| formula | system | functional | remark | activation barrier relative to the adsorbed reactant [eV] |
|---|---|---|---|---|
| dissociation of adsorbed HCOOH into CHOH* and O* on Ru(101̄5) bearing 1.2 2,3-dimethyl-1,3-butadiene per nm² | 1.69 nm² cell, dmbd: 2,3-dimethylbutadiene | rev-vdW-DF2 | this method missed its lab check on clean surfaces' barriers; an adsorbed state may be short-lived | 0.75 |
| the reaction Rh(cyclo[CCHCHCHCH])(CO)2* → Rh(CO)2* + cyclo[CCHCHCHCH]* on Rh(100) | - | rev-vdW-DF2 | this method missed its lab check; an adsorbate's ring lies on the surface, and has nearly left its metal | 0.66 |
| the reaction Si2H6* → SiH3SiH2* + H* on Mo(110) precovered with 2.3 acac per nm² | 1.75 nm² cell, acac: acetylacetonate | rev-vdW-DF2 | this method missed its lab check on clean surfaces' barriers; it may split as it lands; the layer has a lower arrangement that the search missed; further bonds break past the saddle | 0.01 |
| reaction Ir(EtCp)(chd)* → Ir(chd)* + (EtCp)* on Ir(111) precovered with 5.6 CO per nm² | 1.61 nm² cell, chd: 1,3-cyclohexadiene | r2SCAN+rVV10//rev-vdW-DF2 | the same calculation in rev-vdW-DF2 missed its lab check on clean surfaces' barriers; DFT didn't follow the whole path; the saddle is mainly another motion than the bond's breaking | 0.33 |